Calculated properties

We ran r2SCAN on Hf4Fe2Sn5 (P2/m) and found that its plasma frequency is 3.27 eV, its square root of the mean-square Fermi velocity is 4.52 ×10⁵ m/s, its figure of merit ρ_0λ is 22.1 ×10⁻¹⁶ Ω m², its lowest plasma frequency ω_p is 2.50 eV, its maximum plasma energy ħω_p is 4.30 eV and its ρλ product along the best axis is 13.9 ×10⁻¹⁶ Ω m².
When ZrPdSb (Pnma) is calculated with r2SCAN, the plasma frequency is 2.49 eV, the square root of the mean-square Fermi velocity is 3.43 ×10⁵ m/s, the figure of merit ρ_0λ is 28.3 ×10⁻¹⁶ Ω m², the lowest plasma frequency ω_p is 2.01 eV, the maximum plasma energy ħω_p is 2.87 eV and the ρλ product along the best axis is 21.5 ×10⁻¹⁶ Ω m².